Simulation summary

Formula, Space group, Method, Result
La2AgAs, "Cmcm, orthorhombic", r²SCAN+rVV10, La 5d projected DOS at the Fermi level (states/eV per La atom) 0.74; La 4f projected DOS at the Fermi level (states/eV per La atom) 0.059; Ag 4d projected DOS at the Fermi level (states/eV per Ag atom) 0.025; As 4s projected DOS at the Fermi level (states/eV per As atom) 0.009; As 4p projected DOS at the Fermi level (states/eV per As atom) 0.074
RhPt9Zn2, "P4/mmm, tetragonal", r2SCAN meta-GGA, Rh 4d projected DOS at the Fermi level (states/eV per Rh atom) 1.34; Pt 5d projected DOS at the Fermi level (states/eV per Pt atom) 0.90; Zn 3d projected DOS at the Fermi level (states/eV per Zn atom) 0.008
Y3GaS2, Immm, r2SCAN meta-GGA, Y 4d projected DOS at the Fermi level (states/eV per Y atom) 0.25; Ga 4s projected DOS at the Fermi level (states/eV per Ga atom) 0.002; Ga 4p projected DOS at the Fermi level (states/eV per Ga atom) 0.21; S 3p projected DOS at the Fermi level (states/eV per S atom) 0.031
La11Co4In9, P2/m, r2SCAN meta-GGA, La 5d projected DOS at the Fermi level (states/eV per La atom) 0.66; La 4f projected DOS at the Fermi level (states/eV per La atom) 0.082; Co 3d projected DOS at the Fermi level (states/eV per Co atom) 0.45; In 5s projected DOS at the Fermi level (states/eV per In atom) 0.023; In 5p projected DOS at the Fermi level (states/eV per In atom) 0.33
ScNi3Al9, R32, r2SCAN meta-GGA, Sc 3d projected DOS at the Fermi level (states/eV per Sc atom) 0.43; Ni 3d projected DOS at the Fermi level (states/eV per Ni atom) 0.14; Al 3p projected DOS at the Fermi level (states/eV per Al atom) 0.12
ZrMnSi2, "Immm, orthorhombic", r2SCAN meta-GGA, Zr 4d projected DOS at the Fermi level (states/eV per Zr atom) 0.41; Mn 3d projected DOS at the Fermi level (states/eV per Mn atom) 0.68; Si 3p projected DOS at the Fermi level (states/eV per Si atom) 0.11
SrIrPtAl2, "P4/nmm, tetragonal", r2SCAN meta-GGA, Sr 4d projected DOS at the Fermi level (states/eV per Sr atom) 0.32; Ir 5d projected DOS at the Fermi level (states/eV per Ir atom) 0.25; Pt 5d projected DOS at the Fermi level (states/eV per Pt atom) 0.20; Al 3p projected DOS at the Fermi level (states/eV per Al atom) 0.39
YPdAs, P63mc, r2SCAN meta-GGA, Y 4d projected DOS at the Fermi level (states/eV per Y atom) 0.25; Pd 4d projected DOS at the Fermi level (states/eV per Pd atom) 0.034; As 4s projected DOS at the Fermi level (states/eV per As atom) 0.006; As 4p projected DOS at the Fermi level (states/eV per As atom) 0.027
Sr2Ni4Ga3Si, "P-4m2, tetragonal", r2SCAN meta-GGA, Sr 4d projected DOS at the Fermi level (states/eV per Sr atom) 0.42; Ni 3d projected DOS at the Fermi level (states/eV per Ni atom) 0.64; Ga 4s projected DOS at the Fermi level (states/eV per Ga atom) 0.061; Ga 4p projected DOS at the Fermi level (states/eV per Ga atom) 0.45; Si 3p projected DOS at the Fermi level (states/eV per Si atom) 0.54
AgNi4Se8, F-43m, r2SCAN meta-GGA, Ag 4d projected DOS at the Fermi level (states/eV per Ag atom) 0.11; Ni 3d projected DOS at the Fermi level (states/eV per Ni atom) 0.63; Se 4p projected DOS at the Fermi level (states/eV per Se atom) 0.52
MoPd4Cu, "Pmmm, orthorhombic", r2SCAN meta-GGA, Mo 4d projected DOS at the Fermi level (states/eV per Mo atom) 1.21; Pd 4d projected DOS at the Fermi level (states/eV per Pd atom) 0.38; Cu 3d projected DOS at the Fermi level (states/eV per Cu atom) 0.18
Ag2Zn2Al3, "P21/c, monoclinic", r2SCAN meta-GGA, Ag 4d projected DOS at the Fermi level (states/eV per Ag atom) 0.051; Zn 3d projected DOS at the Fermi level (states/eV per Zn atom) 0.009; Al 3p projected DOS at the Fermi level (states/eV per Al atom) 0.29
YMg5Rh, "Cmcm, orthorhombic", r2SCAN meta-GGA, Y 4d projected DOS at the Fermi level (states/eV per Y atom) 0.77; Rh 4d projected DOS at the Fermi level (states/eV per Rh atom) 0.33
Y4Pd2Cu, "R-3m, rhombohedral", r2SCAN meta-GGA, Y 4d projected DOS at the Fermi level (states/eV per Y atom) 0.71; Pd 4d projected DOS at the Fermi level (states/eV per Pd atom) 0.10; Cu 3d projected DOS at the Fermi level (states/eV per Cu atom) 0.13
WRhPt, "I4mm, tetragonal", r2SCAN meta-GGA, W 5d projected DOS at the Fermi level (states/eV per W atom) 0.80; Rh 4d projected DOS at the Fermi level (states/eV per Rh atom) 0.71; Pt 5d projected DOS at the Fermi level (states/eV per Pt atom) 0.40
Sc6InP2S3, C2/m, r2SCAN meta-GGA, Sc 3d projected DOS at the Fermi level (states/eV per Sc atom) 0.51; In 5s projected DOS at the Fermi level (states/eV per In atom) 0.005; In 5p projected DOS at the Fermi level (states/eV per In atom) 0.45; P 3p projected DOS at the Fermi level (states/eV per P atom) 0.064; S 3p projected DOS at the Fermi level (states/eV per S atom) 0.061